Computed values

* CsNa3Ga4Sb16 in Pm, temperature: 600, bands: hse06, carriers: electrons, doping: 19: perturbation theory (r²SCAN) clamped-ion permittivity ε_∞ used for AMSET transport calculations 13.3
* MgHgTe2 in R3m: perturbation theory (r²SCAN) clamped-ion permittivity ε_∞ used for AMSET transport calculations 8.4
* CdZn3Sb8 in C2, temperature: 900, bands: hse06, carriers: electrons, doping: 19: perturbation theory (r²SCAN) clamped-ion permittivity ε_∞ used for AMSET transport calculations 12.8
* Se11S in P2, temperature: 600, bands: hse06, carriers: holes, doping: 19: perturbation theory (r²SCAN) clamped-ion permittivity ε_∞ used for AMSET transport calculations 10.0
* ZnSnTe2 in R3m, temperature: 600, bands: hse06, carriers: holes, doping: 19: perturbation theory (r²SCAN) clamped-ion permittivity ε_∞ used for AMSET transport calculations 11.3
* Tl2InAlTe4 in P4/nbm, temperature: 600, bands: hse06, carriers: electrons, doping: 19: perturbation theory (r²SCAN) clamped-ion permittivity ε_∞ used for AMSET transport calculations 10.6
* KBiTeSe in R3m, temperature: 900, bands: hse06, carriers: holes, doping: 19: perturbation theory (r²SCAN) clamped-ion permittivity ε_∞ used for AMSET transport calculations 9.3
* Ag6Ge4Si6P12S in I-43m, temperature: 900, bands: hse06, carriers: holes, doping: 19: perturbation theory (r²SCAN) clamped-ion permittivity ε_∞ used for AMSET transport calculations 13.5
* Y3NTe3 in P21/c: perturbation theory (r²SCAN) clamped-ion permittivity ε_∞ used for AMSET transport calculations 8.3
* GeSb2Te in R3m, temperature: 600, bands: hse06, carriers: electrons, doping: 19: perturbation theory (r²SCAN) clamped-ion permittivity ε_∞ used for AMSET transport calculations 22.9
* Sb2TeS2 in R3m, temperature: 900, bands: hse06, carriers: holes, doping: 19: perturbation theory (r²SCAN) clamped-ion permittivity ε_∞ used for AMSET transport calculations 20.6
* AgZn2GaTe4 in I-42m, temperature: 900, bands: hse06, carriers: electrons, doping: 19: perturbation theory (r²SCAN) clamped-ion permittivity ε_∞ used for AMSET transport calculations 8.8